First-principles data

We ran r²SCAN on Ni5GeSb in P4/mmm and found that its Im ε_inter at ħω = 3 eV is 9.5 and its Im ε_inter at ħω = 5 eV is 8.3.

We ran r²SCAN on tetragonal ordered Ba₀.₂₅Sr₀.₇₅NbO₃ in #123 and found that its Im ε_inter at ħω = 3 eV is 0.67 and its Im ε_inter at ħω = 5 eV is 1.5.

We ran r²SCAN on Pt4Cu15Au in P4/mmm and found that its Im ε_inter at ħω = 3 eV is 9.9 and its Im ε_inter at ħω = 5 eV is 5.0.

We ran r²SCAN on Cu2Se in P4212 and found that its Im ε_inter at ħω = 0.5 eV is 16, its Im ε_inter at ħω = 0.75 eV is 9.5, its Im ε_inter at ħω = 1 eV is 7.2, its Im ε_inter at ħω = 1.25 eV is 6.2, its Im ε_inter at ħω = 1.5 eV is 6.1 and its Im ε_inter at ħω = 2 eV is 5.3.

When tetragonal Co₂V₂Y in #139 is calculated with r²SCAN, the Im ε_inter at ħω = 0.5 eV is 24, the Im ε_inter at ħω = 0.75 eV is 33, the Im ε_inter at ħω = 1 eV is 28, the Im ε_inter at ħω = 1.25 eV is 22, the Im ε_inter at ħω = 1.5 eV is 25 and the Im ε_inter at ħω = 2 eV is 22.

When V2MoRu in Fm-3m is calculated with r²SCAN, the Im ε_inter at ħω = 0.5 eV is 89, the Im ε_inter at ħω = 0.75 eV is 133, the Im ε_inter at ħω = 1 eV is 92, the Im ε_inter at ħω = 1.25 eV is 51, the Im ε_inter at ħω = 1.5 eV is 37 and the Im ε_inter at ħω = 2 eV is 38.

When cubic Fe₄VZr in #216 is calculated with r²SCAN, the Im ε_inter at ħω = 3 eV is 15 and the Im ε_inter at ħω = 5 eV is 9.7.

When Tm5Pt3 in P63/mcm is calculated with r²SCAN, the Im ε_inter at ħω = 3 eV is 8.7 and the Im ε_inter at ħω = 5 eV is 8.0.

We ran r²SCAN+rVV10 on trigonal indium(I) selenide in #164 and found that its Im ε_inter at ħω = 0.5 eV is 16, its Im ε_inter at ħω = 0.75 eV is 14, its Im ε_inter at ħω = 1 eV is 15, its Im ε_inter at ħω = 1.25 eV is 15, its Im ε_inter at ħω = 1.5 eV is 15 and its Im ε_inter at ħω = 2 eV is 27.

We ran r²SCAN+rVV10 on monoclinic AsGeSbSr₂ in #11 and found that its Im ε_inter at ħω = 3 eV is 12 and its Im ε_inter at ħω = 5 eV is 8.3.

We ran r²SCAN on cubic CuInScY in #216 and found that its Im ε_inter at ħω = 0.5 eV is 73, its Im ε_inter at ħω = 0.75 eV is 33, its Im ε_inter at ħω = 1 eV is 17, its Im ε_inter at ħω = 1.25 eV is 16, its Im ε_inter at ħω = 1.5 eV is 24 and its Im ε_inter at ħω = 2 eV is 13.

We ran r²SCAN on hexagonal ordered Ba₀.₅Sr₀.₅Pd₂In in #187 and found that its Im ε_inter at ħω = 3 eV is 6.4 and its Im ε_inter at ħω = 5 eV is 4.3.

We ran r²SCAN on Ba2Pt4Ga3Ge in P-4m2 and found that its Im ε_inter at ħω = 0.5 eV is 70, its Im ε_inter at ħω = 0.75 eV is 38, its Im ε_inter at ħω = 1 eV is 39, its Im ε_inter at ħω = 1.25 eV is 31, its Im ε_inter at ħω = 1.5 eV is 21 and its Im ε_inter at ħω = 2 eV is 15.

We ran r²SCAN on tetragonal Hf₂Pd₂Sn in #127 and found that its Im ε_inter at ħω = 0.5 eV is 24, its Im ε_inter at ħω = 0.75 eV is 26, its Im ε_inter at ħω = 1 eV is 39, its Im ε_inter at ħω = 1.25 eV is 38, its Im ε_inter at ħω = 1.5 eV is 27 and its Im ε_inter at ħω = 2 eV is 22.

When cubic MgRhTiZn in #216 is calculated with r²SCAN, the Im ε_inter at ħω = 0.5 eV is 21, the Im ε_inter at ħω = 0.75 eV is 30, the Im ε_inter at ħω = 1 eV is 29, the Im ε_inter at ħω = 1.25 eV is 34, the Im ε_inter at ħω = 1.5 eV is 33 and the Im ε_inter at ħω = 2 eV is 20.

When tetragonal CrRuZn in #107 is calculated with r²SCAN, the Im ε_inter at ħω = 3 eV is 20 and the Im ε_inter at ħω = 5 eV is 8.6.

We ran r²SCAN on trigonal GaInLa in #156 and found that its Im ε_inter at ħω = 0.5 eV is 14, its Im ε_inter at ħω = 0.75 eV is 18, its Im ε_inter at ħω = 1 eV is 23, its Im ε_inter at ħω = 1.25 eV is 29, its Im ε_inter at ħω = 1.5 eV is 18 and its Im ε_inter at ħω = 2 eV is 15.

When monoclinic CuRhTe₄ in #10 is calculated with r²SCAN+rVV10, the Im ε_inter at ħω = 0.5 eV is 16, the Im ε_inter at ħω = 0.75 eV is 34, the Im ε_inter at ħω = 1 eV is 32, the Im ε_inter at ħω = 1.25 eV is 27, the Im ε_inter at ħω = 1.5 eV is 25 and the Im ε_inter at ħω = 2 eV is 25.

We ran r²SCAN on orthorhombic BiZr₂ in #63 and found that its Im ε_inter at ħω = 3 eV is 18 and its Im ε_inter at ħω = 5 eV is 11.

We ran r²SCAN on orthorhombic AgIn₂La in #63 and found that its Im ε_inter at ħω = 0.5 eV is 36, its Im ε_inter at ħω = 0.75 eV is 26, its Im ε_inter at ħω = 1 eV is 23, its Im ε_inter at ħω = 1.25 eV is 19, its Im ε_inter at ħω = 1.5 eV is 21 and its Im ε_inter at ħω = 2 eV is 14.

When Ag4Zn5Ga in P4/mmm is calculated with r²SCAN, the Im ε_inter at ħω = 3 eV is 6.4 and the Im ε_inter at ħω = 5 eV is 2.8.

When monoclinic ordered Y₃SbTe₀.₅Se₁.₅ in #12 is calculated with r²SCAN+rVV10, the Im ε_inter at ħω = 3 eV is 7.0 and the Im ε_inter at ħω = 5 eV is 8.0.

We ran r²SCAN on rhombohedral InRhRu₂Sc₄ in #166 and found that its Im ε_inter at ħω = 3 eV is 12 and its Im ε_inter at ħω = 5 eV is 11.

When tetragonal AsLaNiPdSn in #129 is calculated with r²SCAN, the Im ε_inter at ħω = 0.5 eV is 43, the Im ε_inter at ħω = 0.75 eV is 49, the Im ε_inter at ħω = 1 eV is 39, the Im ε_inter at ħω = 1.25 eV is 27, the Im ε_inter at ħω = 1.5 eV is 19 and the Im ε_inter at ħω = 2 eV is 14.

We ran r²SCAN on orthorhombic ordered Hf₀.₅Ti₀.₅Rh in #63 and found that its Im ε_inter at ħω = 0.5 eV is 52, its Im ε_inter at ħω = 0.75 eV is 48, its Im ε_inter at ħω = 1 eV is 45, its Im ε_inter at ħω = 1.25 eV is 28, its Im ε_inter at ħω = 1.5 eV is 22 and its Im ε_inter at ħω = 2 eV is 17.

When CaRhGe3 in Cmmm is calculated with r²SCAN, the Im ε_inter at ħω = 0.5 eV is 65, the Im ε_inter at ħω = 0.75 eV is 36, the Im ε_inter at ħω = 1 eV is 28, the Im ε_inter at ħω = 1.25 eV is 19, the Im ε_inter at ħω = 1.5 eV is 16 and the Im ε_inter at ħω = 2 eV is 10.

We ran r²SCAN on tetragonal AgIn₈La₂ in #123 and found that its Im ε_inter at ħω = 0.5 eV is 106, its Im ε_inter at ħω = 0.75 eV is 55, its Im ε_inter at ħω = 1 eV is 42, its Im ε_inter at ħω = 1.25 eV is 38, its Im ε_inter at ħω = 1.5 eV is 35 and its Im ε_inter at ħω = 2 eV is 22.

When monoclinic NS₂Ti₆ in #12 is calculated with r²SCAN, the Im ε_inter at ħω = 3 eV is 13 and the Im ε_inter at ħω = 5 eV is 8.7.

When tetragonal HoRh₂Si₂ in #139 is calculated with r²SCAN, the Im ε_inter at ħω = 3 eV is 9.4 and the Im ε_inter at ħω = 5 eV is 7.0.

We ran r²SCAN on tetragonal GaRuY₂ in #123 and found that its Im ε_inter at ħω = 0.5 eV is 31, its Im ε_inter at ħω = 0.75 eV is 51, its Im ε_inter at ħω = 1 eV is 34, its Im ε_inter at ħω = 1.25 eV is 19, its Im ε_inter at ħω = 1.5 eV is 15 and its Im ε_inter at ħω = 2 eV is 16.

We ran r²SCAN on orthorhombic Sc₃Sn₇ in #65 and found that its Im ε_inter at ħω = 3 eV is 16 and its Im ε_inter at ħω = 5 eV is 8.8.

When La4YS5 in I4/m is calculated with r²SCAN, the Im ε_inter at ħω = 0.5 eV is 17, the Im ε_inter at ħω = 0.75 eV is 6.7, the Im ε_inter at ħω = 1 eV is 3.6, the Im ε_inter at ħω = 1.25 eV is 2.4, the Im ε_inter at ħω = 1.5 eV is 2.0 and the Im ε_inter at ħω = 2 eV is 1.8.